First-principles data

- Mg2Ge2As3P in C2: HSE06 with spin-orbit coupling where it matters, at 300 K HSE06 density-of-states hole mass mdh 0.35 mₑ
- TlYTe4 in P4/nbm, no. 125: HSE06 with spin-orbit coupling where it matters, at 300 K HSE06 density-of-states hole mass mdh 0.70 mₑ
- InAl3Te4 in P63mc: HSE06 with spin-orbit coupling where it matters, at 300 K HSE06 density-of-states hole mass mdh 0.50 mₑ
- 3C-silicon carbide in F-43m, no. 216: HSE06 with spin-orbit coupling where it matters, at 300 K HSE06 density-of-states hole mass mdh 2.83 mₑ
- CaAg2Te2 in P-3m1, no. 164: HSE06 with spin-orbit coupling where it matters, at 300 K HSE06 density-of-states hole mass mdh 0.35 mₑ
- Ag2HgSnSe2S2 in C2, no. 5: HSE06 with spin-orbit coupling where it matters, at 300 K HSE06 density-of-states hole mass mdh 0.81 mₑ
- CuPt-ordered GaAlAs2 in R3m: HSE06 with spin-orbit coupling where it matters, at 300 K HSE06 density-of-states hole mass mdh 0.59 mₑ
- CuGa2AsTe2 in I-4m2: HSE06 with spin-orbit coupling where it matters, at 300 K HSE06 density-of-states hole mass mdh 0.29 mₑ
- Cd2Sn2As3P in C2, no. 5: HSE06 with spin-orbit coupling where it matters, at 300 K HSE06 density-of-states hole mass mdh 0.32 mₑ
- ZnGeSbAs in Cc: HSE06 with spin-orbit coupling where it matters, at 300 K HSE06 density-of-states hole mass mdh 0.24 mₑ
- iridarsenite (iridium diarsenide) in P2_1/c, no. 14: HSE06 with spin-orbit coupling where it matters, at 300 K HSE06 density-of-states hole mass mdh 0.85 mₑ
- ZnBeTe2 in I-42d, no. 122: HSE06 with spin-orbit coupling where it matters, at 300 K HSE06 density-of-states hole mass mdh 0.66 mₑ
- TlCuHfSe3 in Cmcm, no. 63: HSE06 with spin-orbit coupling where it matters, at 300 K HSE06 density-of-states hole mass mdh 1.16 mₑ
- Ga2SnTe in I-42d, no. 122: HSE06 with spin-orbit coupling where it matters, at 300 K HSE06 density-of-states hole mass mdh 0.53 mₑ
- PbS2 in I4/mcm: HSE06 with spin-orbit coupling where it matters, at 300 K HSE06 density-of-states hole mass mdh 0.17 mₑ
- ZnInAsTe in R3m, no. 160: HSE06 with spin-orbit coupling where it matters, at 300 K HSE06 density-of-states hole mass mdh 0.63 mₑ
- Ba2Fe2OS2F2 in I4/mmm, no. 139, carriers: holes: HSE06 with spin-orbit coupling where it matters, at 300 K (remark: without spin-orbit coupling) HSE06 density-of-states hole mass mdh 14.28 mₑ
- CaAl2Si2-type BaMg2As2 in P-3m1, no. 164: HSE06 with spin-orbit coupling where it matters, at 300 K HSE06 density-of-states hole mass mdh 0.60 mₑ